Computed values

rhombohedral Sc₄CoNi₂ (space group R3̄m); r²SCAN+SOC; orbital contribution to the Co magnetic moment with spins oriented along [0.50 1 0.29] 0.037 μB; orbital contribution to the Ni magnetic moment with spins oriented along [0.50 1 0.29] 0.004 μB; cobalt orbital moment m_orb for S ∥ a 0.038 μB
trigonal RbCr(SeO₄)₂ (space group P3̄); r²SCAN+SOC; orbital contribution to the Cr magnetic moment with spins oriented along [−0.05 0.06 1] -0.028 μB; orbital contribution to the Cr magnetic moment with spins oriented along [1 0.03 0.03] -0.027 μB
CoAuAl2 (space group P4/mmm); r²SCAN+SOC; orbital contribution to the Co magnetic moment with spins oriented along the c axis 0.027 μB; orbital contribution to the Al magnetic moment with spins oriented along the c axis -0.002 μB; aluminum orbital moment m_orb for S ∥ a -0.001 μB
orthorhombic Fe₄AlGe (space group Pmc2₁); r²SCAN+SOC; orbital moment μL of Al for b-axis magnetisation -0.001 μB; aluminum orbital moment m_orb for S ∥ a -0.002 μB
WCo5 (space group P-62m); r²SCAN+SOC; orbital contribution to the W magnetic moment with spins oriented along the c axis -0.001 μB; tungsten orbital moment m_orb for S ∥ a 0.031 μB
MgNb2Co2 (space group P4/mbm); r²SCAN+SOC; orbital contribution to the Nb magnetic moment with spins oriented along the c axis 0.006 μB
orthorhombic NbMnNiPt (space group Pmmm); r²SCAN+SOC; orbital moment μL of Nb for b-axis magnetisation -0.005 μB; orbital moment μL of Mn for b-axis magnetisation 0.019 μB; orbital moment μL of Pt for b-axis magnetisation 0.010 μB; orbital contribution to the Mn magnetic moment with spins oriented along the c axis 0.022 μB
tetragonal Pt₂CoAl (space group I4/mmm); r²SCAN+SOC; orbital contribution to the Pt magnetic moment with spins oriented along the c axis 0.032 μB; orbital contribution to the Al magnetic moment with spins oriented along the c axis -0.005 μB; cobalt orbital moment m_orb for S ∥ a 0.065 μB; aluminum orbital moment m_orb for S ∥ a -0.004 μB
orthorhombic SrMnBr₄ (space group Cccm); r²SCAN+SOC; orbital contribution to the Mn magnetic moment with spins oriented along the c axis 0.012 μB; manganese orbital moment m_orb for S ∥ a 0.014 μB
rhombohedral MgMnO₂ (space group R3̄m); r²SCAN+SOC; orbital contribution to the Mn magnetic moment with spins oriented along [0.50 1 −0.32] 0.002 μB; orbital contribution to the Mn magnetic moment with spins oriented along [0.50 1 0.09] 0.002 μB
monoclinic Eu₂(CN₂)Br₂ (space group C2/m); r²SCAN+SOC; orbital magnetic moment of europium with spins along [403] -0.010 μB; orbital moment μL of Eu for b-axis magnetisation -0.010 μB
hexagonal Na₃LaMn₃O₃(AsO₄)₃ (space group P6₃/m); r²SCAN+SOC; orbital contribution to the Mn magnetic moment with spins oriented along the c axis -0.005 μB
tetragonal GdBi₂O₄I (space group P4/mmm); r²SCAN+SOC; orbital contribution to the Gd magnetic moment with spins oriented along the c axis 0.016 μB; orbital magnetic moment of gadolinium with spins along [110] 0.016 μB
Ni3VSe2S2 (space group Cmm2); r²SCAN+SOC; orbital moment μL of V for b-axis magnetisation 0.001 μB; orbital moment μL of Se for b-axis magnetisation 0.003 μB; orbital contribution to the V magnetic moment with spins oriented along the c axis -0.002 μB; orbital contribution to the Se magnetic moment with spins oriented along the c axis 0.003 μB
orthorhombic Co₃Pt (space group Pmmn); r²SCAN+SOC; orbital moment μL of Pt for b-axis magnetisation 0.100 μB
orthorhombic Ni₅Pt₆Ga (space group Cmmm); r²SCAN+SOC; gallium orbital moment m_orb for S ∥ a -0.003 μB; orbital moment μL of Ga for b-axis magnetisation -0.005 μB
tetragonal FeCoPd₄ (space group P4/mmm); r²SCAN+SOC; orbital contribution to the Fe magnetic moment with spins oriented along the c axis 0.056 μB; iron orbital moment m_orb for S ∥ a 0.051 μB
tetragonal Ni₁₂PtGa₃ (space group P4/mmm); r²SCAN+SOC; orbital contribution to the Pt magnetic moment with spins oriented along the c axis 0.119 μB; orbital magnetic moment of platinum with spins along [110] 0.154 μB
tetragonal MgZr₂Fe (space group P4/mmm); r²SCAN+SOC; orbital contribution to the Zr magnetic moment with spins oriented along the c axis -0.024 μB; zirconium orbital moment m_orb for S ∥ a -0.022 μB; iron orbital moment m_orb for S ∥ a 0.038 μB
tetragonal Mn₂RhAuN (space group P4/mmm); r²SCAN+SOC; orbital contribution to the Mn magnetic moment with spins oriented along the c axis 0.007 μB; manganese orbital moment m_orb for S ∥ a 0.003 μB
orthorhombic VCoRuRh (space group Pmmm); r²SCAN+SOC; orbital moment μL of Ru for b-axis magnetisation 0.007 μB; ruthenium orbital moment m_orb for S ∥ a 0.014 μB
Li3FeN2 (space group Ibam); r²SCAN+SOC; orbital magnetic moment of iron with spins along [4 3̄ 0] 0.018 μB; orbital contribution to the Fe magnetic moment with spins oriented along [1 0.34 0] 0.018 μB
tetragonal Fe₂IrZn (space group P4/mmm); r²SCAN+SOC; orbital contribution to the Ir magnetic moment with spins oriented along the c axis 0.109 μB; iron orbital moment m_orb for S ∥ a 0.090 μB; iridium orbital moment m_orb for S ∥ a 0.091 μB
tetragonal Fe₂RhPt (space group I4/mmm); r²SCAN+SOC; orbital contribution to the Fe magnetic moment with spins oriented along the c axis 0.064 μB; iron orbital moment m_orb for S ∥ a 0.058 μB
tetragonal Fe₅Rh₂Pt (space group I4/mmm); r²SCAN+SOC; orbital contribution to the Rh magnetic moment with spins oriented along the c axis 0.064 μB; orbital contribution to the Pt magnetic moment with spins oriented along the c axis 0.128 μB; rhodium orbital moment m_orb for S ∥ a 0.063 μB; platinum orbital moment m_orb for S ∥ a 0.134 μB
tetragonal Mg₃CrRh₄ (space group P4/mmm); r²SCAN+SOC; chromium orbital moment m_orb for S ∥ a 0.006 μB; orbital moment μL of Cr for b-axis magnetisation 0.007 μB
monoclinic FeNi₄Zn (space group C2/m); r²SCAN+SOC; orbital contribution to the Fe magnetic moment with spins oriented along [1 0 0.53] 0.057 μB; orbital moment μL of Fe for b-axis magnetisation 0.046 μB
tetragonal BaFeAgP (space group P4/nmm); r²SCAN+SOC; orbital magnetic moment of iron with spins along [1 1̄ 0] 0.064 μB; orbital magnetic moment of iron with spins along [110] 0.062 μB
orthorhombic YFe₂Al₃ (space group Cmcm); r²SCAN+SOC; yttrium orbital moment m_orb for S ∥ a -0.003 μB; iron orbital moment m_orb for S ∥ a 0.058 μB; orbital contribution to the Y magnetic moment with spins oriented along the c axis -0.012 μB; orbital contribution to the Fe magnetic moment with spins oriented along the c axis 0.064 μB
Ti4FeRu3 (space group Pmmm); r²SCAN+SOC; orbital moment μL of Fe for b-axis magnetisation 0.018 μB; orbital contribution to the Fe magnetic moment with spins oriented along the c axis 0.018 μB
tetragonal manganese monoboride (space group I4₁/amd); r²SCAN+SOC; orbital contribution to the Mn magnetic moment with spins oriented along the c axis 0.016 μB; manganese orbital moment m_orb for S ∥ a 0.019 μB
tetragonal MgFePd₂ (space group P4/mmm); r²SCAN+SOC; orbital contribution to the Fe magnetic moment with spins oriented along the c axis 0.051 μB; orbital contribution to the Pd magnetic moment with spins oriented along the c axis 0.024 μB; iron orbital moment m_orb for S ∥ a 0.047 μB; palladium orbital moment m_orb for S ∥ a 0.023 μB